First-principles data

amorphous In-Zn-O with In:Zn = 2:1, In atom (bonded to 5 O at 2.02 to 2.47 Å), defect-free, quenched sample 5
functional: r²SCAN
remark: such values missed their lab check, which had only other elements; a learned potential made the glass
quadrupole coupling constant C_Q of ¹¹⁵In: -440 MHz
electric-field-gradient (EFG) asymmetry η: 0.57

amorphous In-Zn oxide (In:Zn = 5:1), In atom (bonded to 5 O at 2.07 to 2.24 Å), defect-free, quenched sample 6
functional: r²SCAN
remark: such values missed their lab check, which had only other elements; a learned potential made the glass
quadrupole coupling constant C_Q of ¹¹⁵In: 322 MHz
electric-field-gradient (EFG) asymmetry η: 0.66

amorphous In-Ga-O with In:Ga = 2:1, In atom (bonded to 5 O at 2.09 to 2.22 Å), defect-free, quenched sample 4
functional: HSE06 on r²SCAN geometries
remark: such values missed their lab check, which had only other elements; a learned potential made the glass
quadrupole coupling constant C_Q of ¹¹⁵In: 137 MHz

amorphous In-Ga-Zn-O (In:Ga:Zn = 10:1:1), In atom (bonded to 5 O; 3.34 Å from the defect) at an O vacancy with one H 3.1 Å away (charge -1; as H on metal; the missing O was bonded to 4 In; the metals nearest to the vacant site are In at 1.7 Å, In at 1.9 Å, In at 2.2 Å, In at 3.1 Å and In at 3.7 Å)
functional: HSE06 on r²SCAN geometries
remark: such values missed their lab check, which had only other elements; a learned potential made the glass; it may ionize in a larger cell; metals trap two of the electrons, and in HSE06 such forms are almost never as stable as charge +1
quadrupole coupling constant C_Q of ¹¹⁵In: -226 MHz